Calculated properties

crystal; symmetry; case; method; d_min(La–Se), q = +1 [Å]; off-center displacement of La (charge state +1) [Å]
cubic MgZn7Se8; F-43m, no. 216; point defect La(Mg), alloy with an ordered atomic arrangement; DD-RSH-CAM; 2.78; 0.77